First-principles data

[DFT-r2SCAN] ScN (Fm-3m), in shear on (111) along [11-2], other stresses relaxed (remark: past the first instability in r2SCAN): volume strain εV under 31.5% applied shear strain = 11.0 %, volume strain εV under 35% applied shear strain = 13.4 %, volume strain εV under 38.5% applied shear strain = 16.1 %, volume strain εV under 42% applied shear strain = 18.9 %, volume strain εV under 45.5% applied shear strain = 22.0 %, volume strain εV under 49% applied shear strain = 25.2 %